| compound | symmetry | system | theory | Seebeck coefficient α for a doping density of 1e+18/cm³ at 900 K [uV/K] | Seebeck coefficient α for a doping density of 1e+19/cm³ at 900 K [uV/K] | Seebeck coefficient α for a doping density of 1e+20/cm³ at 900 K [uV/K] | Seebeck coefficient α for a doping density of 1e+21/cm³ at 900 K [uV/K] |
|---|---|---|---|---|---|---|---|
| Sn3O4 (tritin tetraoxide) | P4_2/mbc, #135 | electrons in the conduction band | r²SCAN+SOC | -514 | -319 | -155 | -89 |